Simulation summary

r2SCAN predicts that MgNiCo2N (space group P4/mmm, no. 123) has a density of electronic states g(E) within roughly 0.2 eV on either side of the Fermi level of 0.366 states/eV per atom, a DOS spin polarization near E_F of -70.46 % and a maximum local spin moment of 1.473 Bohr magnetons.

PBEsol gives TaAu (space group Cmcm) a density of electronic states g(E) within roughly 0.2 eV on either side of the Fermi level of 0.712 states/eV per atom, a Fermi-surface average of v_F of 4.515 10⁵ m/s, a polycrystalline shear modulus in the Voigt-Reuss-Hill approximation of 58.95 GPa, a Young's modulus E in the Hill approximation of 161.9 GPa, a Poisson's ratio from the Hill-averaged bulk and shear moduli of 0.373 and a v_L (polycrystal) of 3.982 km/s.

LDA predicts that AgPt (space group P-3m1, no. 164) has a density of electronic states g(E) within roughly 0.2 eV on either side of the Fermi level of 0.716 states/eV per atom and a Fermi-surface average of v_F of 5.155 10⁵ m/s.

r2SCAN predicts that FeSi-type AlPd (+1.5% shear strain between [110] and [001]) has a density of electronic states g(E) within roughly 0.2 eV on either side of the Fermi level of 0.255 states/eV per atom, an E(ε) − E(0) of 0.721 meV atom⁻¹ and a shear stress τ of 1.083 GPa.

HSE06 predicts that TaYGe (space group P4/nmm, no. 129) has a density of electronic states g(E) within roughly 0.2 eV on either side of the Fermi level of 0.807 states/eV per atom, a polycrystalline shear modulus in the Voigt-Reuss-Hill approximation of 54.46 GPa, a Young's modulus E in the Hill approximation of 141.0 GPa, a second-order elastic constant C11 of 162.1 GPa, a second-order elastic constant C12 of 130.5 GPa and a second-order elastic constant C13 of 60.57 GPa.

LDA gives BaPdInGa (space group R3m) a density of electronic states g(E) within roughly 0.2 eV on either side of the Fermi level of 0.742 states/eV per atom and a Fermi-surface average of v_F of 4.139 10⁵ m/s.

r2SCAN gives AuPdSr2N (space group P4/mmm, no. 123) (on the lattice of Sr2PdCuN) a density of electronic states g(E) within roughly 0.2 eV on either side of the Fermi level of 0.289 states/eV per atom, a direction-averaged Drude plasma frequency of 2.770 eV, a basal-plane Drude plasma energy ħω_p of 2.249 eV, an unscreened plasma frequency along c of 3.593 eV, a ⟨ρλ⟩ (orientational average) of 34.51 10⁻¹⁶ Ω m² and a basal-plane ρλ of 53.44 10⁻¹⁶ Ω m².

r²SCAN+D3(BJ)-ATM+SOC predicts that BaMgIn3 (space group I-4m2) (+1% biaxial strain in the (001) plane, other dimensions held) has a density of electronic states g(E) within roughly 0.2 eV on either side of the Fermi level of 0.317 states/eV per atom, an E(ε) − E(0) of 1.773 meV atom⁻¹ and a mean in-plane stress σ_∥ (positive = tensile) of 0.919 GPa.

OFR2 predicts that AuAs (space group Imma, no. 74) (on the lattice of AuP) has a density of electronic states g(E) within roughly 0.2 eV on either side of the Fermi level of 0.012 states/eV per atom.

r2SCAN gives Ta2Hf3Sc (space group P-62m, no. 189) a density of electronic states g(E) within roughly 0.2 eV on either side of the Fermi level of 1.100 states/eV per atom, a direction-averaged Drude plasma frequency of 2.828 eV, a basal-plane Drude plasma energy ħω_p of 2.814 eV, an unscreened plasma frequency along c of 2.857 eV, a ⟨ρλ⟩ (orientational average) of 14.69 10⁻¹⁶ Ω m² and a basal-plane ρλ of 15.31 10⁻¹⁶ Ω m².

LDA predicts that AgZr3 (space group P-6m2) has a density of electronic states g(E) within roughly 0.2 eV on either side of the Fermi level of 1.022 states/eV per atom and a Fermi-surface average of v_F of 3.368 10⁵ m/s.

r²SCAN+rVV10 predicts that InPd5P (space group P4/mmm, no. 123) has a density of electronic states g(E) within roughly 0.2 eV on either side of the Fermi level of 0.148 states/eV per atom.

LDA predicts that Ir3Ti2Sr (space group P4/mmm, no. 123) has a density of electronic states g(E) within roughly 0.2 eV on either side of the Fermi level of 0.608 states/eV per atom.

LDA predicts that Zn3Al (space group C2/m) (+2% biaxial strain in the (010) plane) has a density of electronic states g(E) within roughly 0.2 eV on either side of the Fermi level of 0.293 states/eV per atom and a mean in-plane stress σ_∥ (positive = tensile) of 1.748 GPa.

r²SCAN+D3(BJ)-ATM gives B3AlPSb3 (space group R3m, no. 160) a density of electronic states g(E) within roughly 0.2 eV on either side of the Fermi level of 0.169 states/eV per atom.

HSE06 predicts that RhCu3 (space group P-6m2) has a density of electronic states g(E) within roughly 0.2 eV on either side of the Fermi level of 0.481 states/eV per atom and a Fermi-surface average of v_F of 6.306 10⁵ m/s.

HSE06 gives RbTaF3 (space group Pm-3m) (-2.25% biaxial strain in the (001) plane, other dimensions held) a density of electronic states g(E) within roughly 0.2 eV on either side of the Fermi level of 0.825 states/eV per atom, an E(ε) − E(0) of 9.356 meV atom⁻¹ and a mean in-plane stress σ_∥ (positive = tensile) of -4.623 GPa.

rVV10 predicts that TiHfSe2Te2 (space group Pm, no. 6) (+1% biaxial strain in the (100) plane) has a density of electronic states g(E) within roughly 0.2 eV on either side of the Fermi level of 0.361 states/eV per atom, an E(ε) − E(0) of 1.479 meV atom⁻¹ and a mean in-plane stress σ_∥ (positive = tensile) of 0.953 GPa.

TASK predicts that C15 NbCr2 (space group Fd-3m) (+2.4% uniaxial strain along [110]) has a density of electronic states g(E) within roughly 0.2 eV on either side of the Fermi level of 0.932 states/eV per atom.

PBEsol predicts that NbMo2TiC2 (space group Pm, no. 6) has a density of electronic states g(E) within roughly 0.2 eV on either side of the Fermi level of 0.414 states/eV per atom, a polycrystalline shear modulus in the Voigt-Reuss-Hill approximation of 125.2 GPa, a Young's modulus E in the Hill approximation of 320.1 GPa, a direction-averaged Drude plasma frequency of 3.571 eV, a ⟨ρλ⟩ (orientational average) of 16.29 10⁻¹⁶ Ω m² and a Poisson's ratio from the Hill-averaged bulk and shear moduli of 0.278.

PBEsol predicts that CaLa2Ir (space group R3m) (at 2 GPa) has a density of electronic states g(E) within roughly 0.2 eV on either side of the Fermi level of 1.103 states/eV per atom and a Fermi-surface average of v_F of 2.796 10⁵ m/s.

HSE06 gives TlRh2CaSi (space group I4mm, no. 107) (at 5 GPa) a density of electronic states g(E) within roughly 0.2 eV on either side of the Fermi level of 0.311 states/eV per atom.

r2SCAN predicts that HfTiC2 (space group R-3m, no. 166) has a density of electronic states g(E) within roughly 0.2 eV on either side of the Fermi level of 0.129 states/eV per atom, a direction-averaged Drude plasma frequency of 3.741 eV, a basal-plane Drude plasma energy ħω_p of 3.697 eV, an unscreened plasma frequency along c of 3.827 eV, a ⟨ρλ⟩ (orientational average) of 25.34 10⁻¹⁶ Ω m² and a basal-plane ρλ of 26.15 10⁻¹⁶ Ω m².

LDA gives NiAs-type ScTe (space group P63/mmc, no. 194) a density of electronic states g(E) within roughly 0.2 eV on either side of the Fermi level of 0.783 states/eV per atom.